compound	symmetry	system	experiment	method	remark	result
rhombohedral Pb₂FeRuO₆	R3	-	-	r2SCAN+rVV10	-	site magnetic moment (max.) 3.78 μB; magnetization 0.00 T; ferromagnetic stabilization energy relative to the lowest competing magnetic order -105 meV per magnetic atom
monoclinic TlEuCu₂O₄	P2/m	-	-	r²SCAN	-	net magnetic moment μ 0.8 Bohr magnetons per atom
half-Heusler CePdBi	-	-	-	r²SCAN	-	net magnetic moment μ 0.0 Bohr magnetons per atom
triclinic Mn₃RhO₆	P1	-	-	r2SCAN+U	-	net magnetic moment μ 1.2 Bohr magnetons per atom
BiFe2F3	C2	-	-	r2SCAN+U	-	computed band gap E_g 0.3 eV
orthorhombic La₂MnCo₃Si₄	C222	-	-	r²SCAN	-	enthalpy of formation -0.6 eV/atom
monoclinic CsCrP₂S₇	C2	-	-	r²SCAN	-	site magnetic moment (max.) 2.73 μB; magnetization 0.00 T; ferromagnetic stabilization energy relative to the lowest competing magnetic order -6 meV per magnetic atom
LaTh2Zn9	R-3m	-	-	r²SCAN	-	enthalpy of formation -0.3 eV/atom
orthorhombic LaIn₂	Imma	-	-	r²SCAN	-	site magnetic moment (max.) 0.16 μB; magnetization 0.05 T; magnitude of the spin polarization at the Fermi level 4 %; ferromagnetic stabilization energy relative to the lowest competing magnetic order 17 meV per magnetic atom
cubic YScMgZn	F-43m	-	-	GGA-PBE	-	enthalpy of formation -0.2 eV/atom
tetragonal SrRh₄SnAs₂	P4/mmm	non-spin-polarized	-	r²SCAN	-	cell volume per atom 19 Å³ per atom
EuNi2Si2	I4/mmm	-	-	r²SCAN	-	net magnetic moment μ 0.0 Bohr magnetons per atom
BaGa2As2	R-3m	-	BaGa2As2 (phase not stated): density 5.53 g/cm³ (200 K, calculated from X-ray cell)	GGA-PBE	-	theoretical density 5.28 g cm⁻³; formation energy with respect to competing phases 39 meV atom⁻¹; cohesive energy E_c 3.24 eV/atom; electronic density of states at the Fermi level N(E_F) 0.008 per eV per atom
monoclinic CeSnF₇	P2₁	-	-	r2SCAN+U	-	enthalpy of formation -3.5 eV/atom
KMn2CuSb2	I41md	-	-	r²SCAN	-	cell volume per atom 25 Å³ per atom
Ni3Cr2F12	R-3	-	-	GGA-PBE	-	theoretical density 4.24 g cm⁻³; formation energy with respect to competing phases 61 meV atom⁻¹; cohesive energy E_c 4.23 eV/atom
tetragonal VCr₂Os₂	I4/mmm	-	-	GGA-PBE	-	computed band gap E_g 0.0 eV
triclinic Sr₃Ga₄O₉	P-1	-	-	r²SCAN	-	cell volume per atom 15 Å³ per atom
tetragonal FeVCl₂F₄	P4₂nm	-	-	r2SCAN+U	-	computed band gap E_g 1.1 eV
BaBeSiO4	P63	-	-	G0W0@r2SCAN (with r2SCAN's spin-orbit coupling added)	-	computed direct QP gap (G₀W₀+SOC) 7.69 eV; computed difference between the direct and fundamental band gaps (G0W0+SOC) 0.12 eV
rhombohedral NaEuO₂	R-3m	-	-	r2SCAN+rVV10	the magnetic order is undecided	net magnetic moment μ 1.5 Bohr magnetons per atom
tetragonal ordered Zr₀.₅Ti₀.₅Ga	P4/mmm	-	-	r²SCAN	-	net magnetic moment μ 0.0 Bohr magnetons per atom
tetragonal MoOF₃	P4₂/mnm	-	-	r2SCAN+rVV10	the magnetic order is undecided	site magnetic moment (max.) 0.53 μB; magnetization 0.18 T; magnitude of the spin polarization at the Fermi level 100 %; ferromagnetic stabilization energy relative to the lowest competing magnetic order 0.0 meV per magnetic atom
rhombohedral Ti₂B₂C	R-3m	-	-	GGA-PBE	-	shear modulus G 225 GPa; Young's modulus E 519 GPa